crystal & symmetry & case & method & remark & result \\
\hline
Ag$_2$In$_2$TeS$_3$ & C2, no. 5 & - & revTPSS & - & calculated band gap 0.44 eV \\
Li$_2$MgCdBi$_2$ & P$\bar{4}$m2, no. 115 & Be$_\text{Mg}$, sublattice concentration 1/4 & optPBE-vdW & doubtful: it includes the strain energy of another functional's geometry & substitution energy 1.58 eV \\